Simulation summary

[RPBE//r2SCAN+rVV10] otherwise H-passivated Si(110) surface, reaction GeH3CH3(g) → GeH2CH3* + H* (dissociative adsorption) at two bonded surface atoms (bare Si and bare Si), surface supercell of 1.25 nm² (remark: not checked against measurements): energy of adsorption before reaction, with negative values for bound states = 0.07 eV, reaction energy ΔE, separated reactants → product = -1.66 eV